Calculated properties

Within transition-state theory on r²SCAN+rVV10, methoxo(methyl)bis(methylcyclopentadienyl)hafnium adsorbed on a full inhibitor layer of butanethiol (bound by BuSH → C4H9* + S* + ½ H2; 2.7 per nm²), less one molecule per cell, on bare (110) face of tungsten (at a gas pressure of 10 Pa, in a 1.48 nm² simulation cell) (remark: not checked against measurements; with estimated vibrations) is found to have a log10 θeq of the intact molecule at 250 °C, neglecting reactions of -5.0.